We ran HSE on cubic CuNiRhSi in F-43m, No. 216 (remark: without LO-TO splitting) and found that its top zone-centre optical mode is 273 cm^-1.

We ran r²SCAN on Y3Ru2In in P4/mmm (remark: without LO-TO splitting) and found that its top zone-centre optical mode is 215 cm^-1.

We ran GGA-PBEsol on orthorhombic AlGaCuHf in Pmmm, No. 47 (remark: without LO-TO splitting) and found that its top zone-centre optical mode is 329 cm^-1.

When tetragonal In6Ir in P4/mmm, No. 123 is calculated with r²SCAN (remark: without LO-TO splitting), the top zone-centre optical mode is 158 cm^-1.

When rhombohedral In2YNaBr6 in R3, No. 146 is calculated with GGA-PBEsol (remark: without LO-TO splitting), the top zone-centre optical mode is 186 cm^-1.

We ran GGA-PBEsol on hexagonal AuBaAs in P-6m2, No. 187 (remark: without LO-TO splitting) and found that its top zone-centre optical mode is 154 cm^-1.

When L12 PtMn3 (ε_[110] = +1.2%, uniaxial) is calculated with GGA-PBEsol (remark: doubtful: the cells may differ in a second way, such as a distortion that only some of them made, so their differences needn't come from the stated change; without LO-TO splitting), the top zone-centre optical mode is 260 cm^-1.

When hexagonal Ir6Ge2Si in P-6, No. 174 is calculated with GGA-PBEsol (remark: without LO-TO splitting), the top zone-centre optical mode is 398 cm^-1.